First-principles data

(100) MgPb₂O₅ surface (Cmcm, orthorhombic) by r2SCAN meta-GGA → surface formation energy 0.7 J/m^2
(001) V₄MnNiO₁₂ surface (P1̄, triclinic) by r2SCAN+U → surface formation energy 0.6 J/m^2
(110) τ-boride AlNi₂₀B₁₄ surface, no spin by r2SCAN meta-GGA → surface formation energy 2.3 J/m^2
(011) BaAsF₁₀B surface (Pnma, orthorhombic) by r2SCAN meta-GGA → surface formation energy 0.3 J/m^2
(211) Tc₂TiPa surface (Fm3̄m, cubic) by r2SCAN meta-GGA → surface formation energy 1.8 J/m^2
(101) HgAg₂SiSe₃S surface (P1, triclinic) by r2SCAN meta-GGA → surface formation energy 0.3 J/m^2
(100) Sn₂TiO₄ surface (P4₂/mbc, tetragonal) by r2SCAN meta-GGA → surface formation energy 0.3 J/m^2
(105) MgLa₄ surface (I4/mmm, tetragonal) by r2SCAN+rVV10 → surface formation energy 0.9 J/m^2
(130) Zr₃SbN surface (Cmcm, orthorhombic) by r2SCAN meta-GGA → surface formation energy 1.2 J/m^2
Ru2Ir5 (R-3m), (10-14) surface by r2SCAN meta-GGA → surface formation energy 2.8 J/m^2
(041) HoGeSi surface (Cmcm, orthorhombic) by DFT-LDA → surface formation energy 1.1 J/m^2
(110) GaPtZr₄ surface (P4/mcc, tetragonal) by r2SCAN meta-GGA → surface formation energy 1.9 J/m^2
(101̄) Bi₄Zn₃Sb₂ surface (P1̄, triclinic) by r2SCAN+rVV10 → surface formation energy 0.4 J/m^2
SrAuIn2 (Cmcm), (130) surface by r2SCAN meta-GGA → surface formation energy 0.7 J/m^2
(001) ordered Pb₄Mg₀.₂₅Zn₀.₇₅TiNb₂O₁₂ surface (Cm, monoclinic) by r2SCAN meta-GGA → surface formation energy 0.8 J/m^2
(011̄2) Mg₂LuSbO₆ surface (R3, rhombohedral) by r2SCAN meta-GGA (remark: may be polar) → surface formation energy 1.8 J/m^2
(211) Rh₃Si₄ surface (Pnma, orthorhombic) by r2SCAN meta-GGA → surface formation energy 1.7 J/m^2
Mg2Cu (Fddd), (133) surface by r2SCAN meta-GGA → surface formation energy 1.1 J/m^2
(105) Rh₂Ru surface (I4/mmm, tetragonal) by r2SCAN meta-GGA → surface formation energy 2.6 J/m^2
Ni4Au2Si7 (C2/m), (11-1) surface, no spin by r2SCAN meta-GGA → surface formation energy 1.5 J/m^2
(11̄0) ordered Zr₀.₁₂₅Ti₀.₈₇₅O₂ surface (P1, triclinic) by r2SCAN meta-GGA → surface formation energy 1.1 J/m^2
Sc18WMo2O36 (P-3), (0001) surface by r2SCAN meta-GGA → surface formation energy 0.8 J/m^2
Pb8HfZr4Ti3O24 (I4mm), (001) surface by r2SCAN meta-GGA → surface formation energy 0.8 J/m^2
ZrOsBe4 (F-43m), (331) surface by r2SCAN meta-GGA (remark: may be polar) → surface formation energy 2.7 J/m^2
(011̄3) hexagonal perovskite Nb₄Ba₅O₁₅ surface by r2SCAN+rVV10 → surface formation energy 1.1 J/m^2
(110) Ag₂PdY surface (I4/mmm, tetragonal) by r2SCAN meta-GGA → surface formation energy 1.3 J/m^2
UPd5Al2 (I4/mmm), (114) surface by r2SCAN meta-GGA → surface formation energy 1.5 J/m^2
(311) In₂Zr₆N surface (Fm3̄m, cubic) by r2SCAN meta-GGA → surface formation energy 1.8 J/m^2
PtCr2O8 (P-3), (0001) surface, no spin by r2SCAN+rVV10 → surface formation energy 0.2 J/m^2
(121) Zr₃S surface (P4₂/n, tetragonal) by r2SCAN+rVV10 → surface formation energy 1.8 J/m^2
BaAu2Bi2 (P21/m), (11-1) surface by r2SCAN meta-GGA → surface formation energy 0.4 J/m^2
(150) PtTi₂N surface (Cmcm, orthorhombic) by r2SCAN meta-GGA → surface formation energy 1.8 J/m^2